Computed values

compound; system; functional; remark; stable charge across the gap of 4H-SiC [e]
a Si dangling bond (backed by three C) with added Br near the interface of SiO2 on the polar faces of 4H-SiC; 0.8 Å into the 4H-SiC from interface 1, the Si face, (0001), of 4H-SiC against SiO2; r²SCAN; "one site in one model; shallow levels aren't counted; a lower structure may be missing; its depth differs with its charge"; 0.00